Simulation summary

crystal	symmetry	case	experimental value	theory	remark	result
BaSr2Ga2Al3	P6_3/mmc, no. 194	Tl_Ga defect, 1 in 8	-	PBEsol	-	electronic density of states near the Fermi level (within about 0.4 eV) 0.456 states/eV per atom
MgPd7Sb2As2	C2/m, no. 12	-	-	r2SCAN+SOC	-	electronic density of states near the Fermi level (within about 0.4 eV) 0.421 states/eV per atom
Ti7Co6	R-3m, no. 166	O_i[0] defect, 52-atom cell	-	r²SCAN	-	electronic density of states near the Fermi level (within about 0.4 eV) 1.008 states/eV per atom
BaGaGe	P6_3/mmc, no. 194	-	-	r²SCAN	-	electronic density of states near the Fermi level (within about 0.4 eV) 0.424 states/eV per atom
HfNb4C3	P6_3/mmc, no. 194	Zr_Hf defect, 16.7% Zr	-	HSE06	-	electronic density of states near the Fermi level (within about 0.4 eV) 0.392 states/eV per atom
Mg6CoSn2	P-62m, no. 189	-	-	r²SCAN	-	electronic density of states near the Fermi level (within about 0.4 eV) 0.415 states/eV per atom
Nb4WC2N3	P3m1	Si substituting for C (site 2 of 2), 12.5% Si	-	HISS	-	electronic density of states near the Fermi level (within about 0.4 eV) 0.246 states/eV per atom
Nb6CrGa2	P31m	Cd substituting for Ga, 1 in 6	-	OFR2	-	electronic density of states near the Fermi level (within about 0.4 eV) 0.891 states/eV per atom
Pt2In3	P-3m1	Hg substituting for In (11-fold site), 1 in 18	-	HSE06	-	electronic density of states near the Fermi level (within about 0.4 eV) 0.206 states/eV per atom
Pd8Si2P	P-1, no. 2	-	-	HSE06	-	electronic density of states near the Fermi level (within about 0.4 eV) 0.248 states/eV per atom
Ti5O9	P-1, no. 2	Ca_Ti defect (site 5 of 6), 1 in 10	-	PBEsol	-	electronic density of states near the Fermi level (within about 0.4 eV) 0.441 states/eV per atom; total spin moment ms of the cell 0.000 Bohr magnetons; maximum local spin moment 0.000 Bohr magnetons
CaNi4Sn2	I4/mcm, no. 140	Pt_Ni defect, 1 in 16	-	HSE06	-	electronic density of states near the Fermi level (within about 0.4 eV) 0.377 states/eV per atom
Ca2Ni3GaSi4	C222, no. 21	Co_Ni defect (4-fold site), 1 in 9	-	HSE12s	-	electronic density of states near the Fermi level (within about 0.4 eV) 0.313 states/eV per atom
triiron aluminide	Immm, no. 71	-	Fe3Al (phase not stated): ordered moment = 1.46 μB (for Fe, Fe_A site, simple-cubic sublattice, neutron diffraction)	LDA	-	electronic density of states near the Fermi level (within about 0.4 eV) 1.205 states/eV per atom; spin polarization near the Fermi level -2.78 %; maximum local spin moment 2.177 Bohr magnetons
Ta4AlB10	P6/mmm, no. 191	Ti_Ta defect (site 1 of 2), 6.25% Ti	-	r2SCAN+SOC	-	electronic density of states near the Fermi level (within about 0.4 eV) 0.239 states/eV per atom
Sc3Pd2Al4	P-6, no. 174	-	-	r²SCAN	-	electronic density of states near the Fermi level (within about 0.4 eV) 0.399 states/eV per atom
MgTi2Sn	P4/mmm, no. 123	V_Mg[0] defect, 32-atom cell	-	r2SCAN+SOC	-	electronic density of states near the Fermi level (within about 0.4 eV) 0.933 states/eV per atom
Ba3Al5	P6_3/mmc, no. 194	Ga_Al defect (3-fold site), 1 in 20	-	HSE03	-	electronic density of states near the Fermi level (within about 0.4 eV) 0.391 states/eV per atom
CrFeIr2	Pmm2, no. 25	W_Cr defect, 1 in 8	-	r2SCAN+rVV10	-	electronic density of states near the Fermi level (within about 0.4 eV) 1.068 states/eV per atom; spin polarization near the Fermi level 17.05 %; total spin moment ms of the cell 41.08 Bohr magnetons; maximum local spin moment 3.136 Bohr magnetons
Y3Pt2Ni	P2_1/m, no. 11	Sr_Y defect (next to 1 Ni and 6 Pt), 1 in 12	-	PBEsol	-	electronic density of states near the Fermi level (within about 0.4 eV) 0.624 states/eV per atom
V9W4	R-3m, no. 166	Vac_V[0] defect (6-fold site), 52-atom cell	-	PBEsol	-	electronic density of states near the Fermi level (within about 0.4 eV) 0.941 states/eV per atom
Zr3TiMoC5	Cm, no. 8	-	-	rev-vdW-DF2	-	electronic density of states near the Fermi level (within about 0.4 eV) 0.257 states/eV per atom
zircon-type ytterbium orthovanadate	-	-	-	r²SCAN	doubtful: the run may have ended in a false, metastable or unconverged electronic or spin state	electronic density of states near the Fermi level (within about 0.4 eV) 0.490 states/eV per atom; spin polarization near the Fermi level -99.24 %
Ti3V2CN4	I4mm, no. 107	Vac_Ti[0] defect (site 3 of 3), 50-atom cell	-	PBEsol	-	electronic density of states near the Fermi level (within about 0.4 eV) 0.494 states/eV per atom
Hf4ZnGa	P4/mcc, no. 124	Cd_Ga defect, 1 in 4	-	r2SCAN+SOC	-	electronic density of states near the Fermi level (within about 0.4 eV) 0.953 states/eV per atom
V6IrGa	Pm-3, no. 200	Vac_Ga[0] defect, 32-atom cell	-	HSE06	-	electronic density of states near the Fermi level (within about 0.4 eV) 0.681 states/eV per atom
Nb4CoAs	P4/mcc, no. 124	-	-	r2SCAN+rVV10	-	electronic density of states near the Fermi level (within about 0.4 eV) 0.737 states/eV per atom
HfV3Ga2N2	P3m1, no. 156	-	-	HSE12s	-	electronic density of states near the Fermi level (within about 0.4 eV) 0.471 states/eV per atom
La2BiTe	R-3m, no. 166	P_Te defect, 1 in 7	-	rev-vdW-DF2	-	electronic density of states near the Fermi level (within about 0.4 eV) 0.488 states/eV per atom
IrInO4	P2/c, no. 13	V_In[0] defect, 24-atom cell	-	AM05	-	electronic density of states near the Fermi level (within about 0.4 eV) 0.636 states/eV per atom
Sc5SbBi4	Immm, no. 71	Bi_i[0] defect, 30-atom cell	-	r2SCAN+SOC	-	electronic density of states near the Fermi level (within about 0.4 eV) 0.279 states/eV per atom
Sc3Ir3Ge2Si	P31m	Pt substituting for Ir, 1 in 9	-	r²SCAN	-	electronic density of states near the Fermi level (within about 0.4 eV) 0.327 states/eV per atom